compound & space group & system & theory & volume change [%] \\
\hline
wurtzite cadmium selenide & - & external pressure of 0.5 GPa & DFT-PBEsol & -0.929 \\
tetragonal ordered Cd0.5Zn0.5S & No. 115 & external pressure of 0.5 GPa & DFT-PBEsol & -0.709 \\
wurtzite germanium carbide & - & external pressure of 3 GPa & DFT-PBEsol & -1.505 \\
hcp zirconium & - & external pressure of 6 GPa & DFT-PBEsol & -5.518 \\
LaAuGe & P63mc & at 1.5 GPa & DFT-r2SCAN & -1.780 \\
ZnO (zinc oxide) & - & external pressure of 2 GPa & DFT-PBEsol & -1.309 \\
ScAuGe & P63mc & at 2.5 GPa & DFT-PBEsol & -2.107 \\
rhombohedral Ca2N (dicalcium nitride) & No. 166 & external pressure of 3 GPa & DFT-PBEsol & -7.252 \\